Calculations on slip by [100] on (001) in W (space group Pm-3n) (between atomic planes 1.26 Å apart) with DFT-r2SCAN (remark: not checked against measurements) yield a unstable stacking fault energy (relaxed only along the normal) of 3643 mJ/m², a fraction of the slip at the energy's maximum (relaxed only along the normal) of 0.5 and a greatest restoring stress (relaxed only along the normal) of 29.97 GPa.
Calculations on F_i defect in amorphous In-Ga-Zn oxide, cation ratio In:Ga:Zn = 3:1:2 (site of a threefold-coordinated fluoride anion at charge -1, F–Zn distances of 1.93, 2.09 and 2.16 Å, Fermi energy at the conduction band edge, with respect to ½F2) with HISS (remark: a learned potential made the glass; not checked against measurements; one site in one model; includes a lasting rearrangement of the glass) yield a formation energy (charge -1) of -4.02 eV.
With HSE06 on r2SCAN geometries, we obtain for an In atom (with a share of the trapped electrons; neighbours O at 2.21, 2.21 and 2.26 Å; nearest metal In at 3.15 Å; 3.88 Å from the defect) at interstitial H (charge -1; as a hydroxyl; nearest metals In at 2.6 Å, In at 2.6 Å, In at 2.8 Å, Zn at 3.1 Å and In at 3.2 Å) in amorphous In-Ga-Zn oxide (In:Ga:Zn = 2:2:1) (remark: such values missed their lab check, which had only other elements; a learned potential made the glass; metals trap two of the electrons, and in HSE06 such forms are almost never as stable as charge +1; includes a lasting rearrangement of the glass; the sign means little, as η is near 1) a quadrupole coupling C_Q of ¹¹⁵In of -234 MHz and a field-gradient asymmetry η of 0.93.
Calculations on CH4 adsorbed on silicon (100)-(2×1) terminated with one H per dimer atom (undissociated, 0.85 molecules/nm²) with ωB97M-V//r2SCAN+rVV10 (remark: not checked against measurements) yield an adsorption energy (negative if bound) of -0.16 eV.
With DFT-r2SCAN, we obtain for an O atom (bonded to 1 In, 1 Ga and 1 Zn at 1.77 to 2.11 Å) in amorphous InGaZnO4 of low density (5.24 g/cm³) (defect-free, quenched sample 7) (remark: such values missed their lab check; a learned potential made the glass) a quadrupole coupling C_Q of ¹⁷O of 4.97 MHz and a field-gradient asymmetry η of 0.65.
Calculations on a free-standing (001) film of 8 cation layers cut from monoclinic (P21/c) ZrO2 (bare) with r2SCAN+rVV10 (remark: not checked against measurements) yield an effective coordination number in cation layer 1 (counted from the surface, mean of both faces) of 4.9, an effective coordination number in cation layer 2 (counted from the surface, mean of both faces) of 6.3, an effective coordination number in cation layer 3 (counted from the surface, mean of both faces) of 6.6 and an effective coordination number in cation layer 4 (counted from the surface, mean of both faces) of 6.6.
With scalar-relativistic r2SCAN, we obtain for an isolated system of one neutral antimony atom and one neutral iodine atom (lowest-energy electronic solution found) a highest occupied orbital energy (1.4 Å apart) of -3.80 eV, a highest occupied orbital energy (1.5 Å apart) of -3.91 eV, a highest occupied orbital energy (1.6 Å apart) of -4.01 eV, a highest occupied orbital energy (1.8 Å apart) of -4.25 eV, a highest occupied orbital energy (2 Å apart) of -4.52 eV and a highest occupied orbital energy (2.2 Å apart) of -4.82 eV.
Calculations on an O atom (bonded to 2 In and 1 Zn; 3.50 Å from the defect) at an O vacancy (charge 0; the missing O was bonded to 1 In and 3 Zn; nearest metals Zn at 1.5 Å, Zn at 1.6 Å, In at 2.0 Å, Zn at 3.1 Å and Ga at 3.6 Å) in a-InGaZnO (In:Ga:Zn = 2:1:2) with HSE06 on r2SCAN geometries (remark: such values missed their lab check; a learned potential made the glass; the sign means little, as η is near 1) yield a quadrupole coupling C_Q of ¹⁷O of -6.31 MHz.
With LAK on r2SCAN geometries, we obtain for an O atom (bonded to 2 In, 1 Ga and 1 Zn at 2.12 to 2.20 Å) in a-InGaZnO (In:Ga:Zn = 4:1:1) (quenched structure 2, no defects) (remark: such values missed their lab check; a learned potential made the glass; the sign means little, as η is near 1) a quadrupole coupling C_Q of ¹⁷O of -1.53 MHz.
With unimolecular rate theory on r2SCAN-D4//PBE0-D3(BJ), we obtain for gaseous Hf(N(CH3)2)3Cp (partial pressure 10 Pa in 100 Pa of N2) (remark: the same calculation in ωB97M-V missed its lab check on main-group rates) a log10 of an upper bound on the total one-step unimolecular decomposition rate in s⁻¹ (100 °C) of -11.9, a log10 of an upper bound on the total one-step unimolecular decomposition rate in s⁻¹ (200 °C) of -5.4, a log10 of an upper bound on the total one-step unimolecular decomposition rate in s⁻¹ (300 °C) of -1.2, a log10 of an upper bound on the total one-step unimolecular decomposition rate in s⁻¹ (400 °C) of 1.8 and a temperature at which an upper bound on the total one-step unimolecular decomposition rate reaches 0.01 s⁻¹ of 280 °C.
With r2SCAN+rVV10//rev-vdW-DF2, we obtain for adsorbed atomic Cl on Si-terminated, (112)-oriented tetragonal MoSi2 predosed with O to a coverage of 14.5 × 10¹⁴ atoms/cm² (in-plane cell area 1.24 nm²) (remark: the same calculation in rev-vdW-DF2 missed its lab check on clean surfaces; the surface itself rearranges; the layer rearranges into a higher form than its reference, and a lower one may exist; the layer has a lower arrangement that the search missed; may include a further rebuilding of the surface) an adsorption energy (negative if bound) of -3.58 eV and a change in adsorption energy from the clean surface (positive if weaker) of 0.30 eV.
With scalar-relativistic ωB97M-V, we obtain for an isolated system of one neutral calcium atom and one neutral molybdenum atom (spin-polarized (unrestricted), lowest state found) (remark: unlike r2SCAN's) a net number of unpaired spins (1.3 Å apart) of 2, a net number of unpaired spins (1.4 Å apart) of 2, a net number of unpaired spins (1.5 Å apart) of 2, a net number of unpaired spins (1.6 Å apart) of 2, a net number of unpaired spins (1.8 Å apart) of 2 and a net number of unpaired spins (2.4 Å apart) of 6.
With r2SCAN+rVV10, we obtain for the reaction MoCl5 → MoCl4* + Cl* at a full inhibitor layer of (dimethylamino)trimethylsilane (bound by SiMe3(NMe2) → SiC5H14N* + ½ H2; 2.0 per nm²) on bare Mo(110) (1.54 nm² cell) (remark: not checked against measurements; the inhibitors move aside, over an unknown barrier) a reaction energy (from the separated reactants to the adsorbed products) of -6.57 eV.
With binary-encounter-Bethe (BEB) theory on Hartree-Fock orbitals with an ωB97M-V threshold, we obtain for gaseous C2H6 (name: ethane) (remark: not checked against measurements) an electron energy at the peak of the ionization cross section of 74 eV.
With scalar-relativistic PBE0, we obtain for an isolated system of one neutral lithium atom and one neutral scandium atom (lowest state found, E(AB) − E(A) − E(B)) (remark: not checked against measurements) an interaction energy (2.2 Å apart) of -0.026 eV and an interaction energy (2.4 Å apart) of -0.239 eV.
Calculations on the gas-phase reaction GeH2 → GeH + H with PBE0-D3(BJ) yield a Ge-H distance to the leaving ligand in the reactant of 1.589 Å, a total Wiberg-Mayer bond order to the leaving ligand of 0.99, a relaxed force constant of the bond that breaks of 214 N/m, a Bader charge on the leaving ligand in the reactant of -0.40 e and an electronic dissociation energy to unrelaxed fragments of 295 kJ/mol.